First-principles data

Task: estimate the r2SCAN result for Sc9Hf2Zr (Immm, #71) (-1.5% uniaxial strain along [010]).
Answer: DOS within ~0.4 eV of E_F 1.493 states/eV per atom, elastic strain energy 0.458 meV/atom and uniaxial stress (tension positive) -0.597 GPa

Task: estimate the r²SCAN+rVV10 result for Ni2InF8 (C2/m, #12) (on the lattice of Pd2InF8).
Answer: DOS within ~0.4 eV of E_F 0.285 states/eV per atom, degree of spin polarisation around E_F -82.81 % and maximum spin magnetic moment on a single atom 1.988 Bohr magnetons

Q: What does optB88-vdW give for MgFe2O3 (C2/m, #12) (remark: not the ground state)?
A: The DOS within ~0.4 eV of E_F is 0.566 states/eV per atom and the maximum spin magnetic moment on a single atom is 3.373 Bohr magnetons.

Q: What does LDA give for RuRh3 (Pm-3m, #221)?
A: The DOS within ~0.4 eV of E_F is 1.189 states/eV per atom and the ΔH_mix from the Fm-3m end members Rh and Ru is 6.450 meV/atom.

Task: estimate the TM result for La4Pd3O8 (I4/mmm, #139) (+1.6% biaxial strain in the (001) plane, other dimensions held).
Answer: DOS within ~0.4 eV of E_F 0.158 states/eV per atom

Q: What does HSE06 give for Ba2Cu (C2/m, #12)?
A: The DOS within ~0.4 eV of E_F is 0.870 states/eV per atom.

Q: What does AM05 give for ZrTa2C (C2/m)?
A: The DOS within ~0.4 eV of E_F is 0.535 states/eV per atom.

Task: estimate the PBEsol result for Hf2Mo3VC6 (P3m1, #156) (on the lattice of Hf2Ta3VC6).
Answer: DOS within ~0.4 eV of E_F 0.472 states/eV per atom

Task: estimate the LDA result for WNbRuNi (P-1) (remark: doubtful: the average over energy may be far from the value at the Fermi level itself, and can even change the other way).
Answer: DOS within ~0.4 eV of E_F 0.770 states/eV per atom

Q: What does r²SCAN+SOC give for NbZn3Pt4 (I4/mmm, #139)?
A: The DOS within ~0.4 eV of E_F is 0.554 states/eV per atom and the formation energy referenced to the P4/mmm phases of NbPt and ZnPt is 144.8 meV/atom.

Task: estimate the r2SCAN result for TiNb2Al9 (Fmmm, #69) (at 10 GPa).
Answer: DOS within ~0.4 eV of E_F 0.254 states/eV per atom

Q: What does r2SCAN give for Y6Pd2LiAg3 (I4mm)?
A: The DOS within ~0.4 eV of E_F is 0.687 states/eV per atom.

Q: What does HSE12 give for α-Ti (P63/mmc)?
A: The DOS within ~0.4 eV of E_F is 0.560 states/eV per atom.

Task: estimate the rVV10 result for WNbS2TeSe (Pm, #6).
Answer: DOS within ~0.4 eV of E_F 0.437 states/eV per atom, polycrystalline shear modulus in the Voigt-Reuss-Hill approximation 24.16 GPa, isotropic Young's modulus in the Voigt–Reuss–Hill (VRH) scheme 61.77 GPa, maximum zone-centre vibrational frequency of the computational cell 375.1 cm⁻¹ and Poisson's ratio (Hill) 0.278

Q: What does r2SCAN give for Zr3Ti6C2N (C2/m, #12)?
A: The DOS within ~0.4 eV of E_F is 0.756 states/eV per atom, the maximum zone-centre vibrational frequency of the computational cell is 638.3 cm⁻¹ and the formation energy referenced to the Cmmm phases of ZrTi2N and ZrTi2C is -2.251 meV/atom.

Task: estimate the OFR2 result for HfZr3Ta4N4 (I4mm).
Answer: DOS within ~0.4 eV of E_F 0.442 states/eV per atom

Q: What does TM give for Ag10InSn (C2/m, #12) (+3% biaxial strain in the (001) plane, other dimensions held)?
A: The DOS within ~0.4 eV of E_F is 0.285 states/eV per atom.

Task: estimate the PBEsol result for Hf3ZrGe4Sb4 (I4mm, #107) (at 4 GPa).
Answer: DOS within ~0.4 eV of E_F 0.325 states/eV per atom

Q: What does HISS give for MgScMoO4 (Imma)?
A: The DOS within ~0.4 eV of E_F is 0.093 states/eV per atom.

Task: estimate the optB86b-vdW result for BaAg3Pb (Fmm2, #42).
Answer: DOS within ~0.4 eV of E_F 0.472 states/eV per atom

Task: estimate the r²SCAN+D3(BJ)-ATM result for IrRhPt10 (C2/m, #12).
Answer: DOS within ~0.4 eV of E_F 1.435 states/eV per atom

Q: What does HSE06 give for CeIrGa3 (Fmm2) (remark: doubtful: the run may have ended in a false, metastable or unconverged electronic or spin state)?
A: The DOS within ~0.4 eV of E_F is 0.645 states/eV per atom.

Q: What does PBEsol give for Cr3WSb8 (P422) (-3.6% biaxial strain in the (110) plane, other dimensions held)?
A: The DOS within ~0.4 eV of E_F is 0.735 states/eV per atom, the degree of spin polarisation around E_F is 13.33 %, the maximum spin magnetic moment on a single atom is 1.877 Bohr magnetons, the elastic strain energy is 39.62 meV/atom and the avg. in-plane stress (+ = tension) is -8.909 GPa.

Task: estimate the LDA result for Ag4SiGeSeS5 (Cm, #8).
Answer: DOS within ~0.4 eV of E_F 0.090 states/eV per atom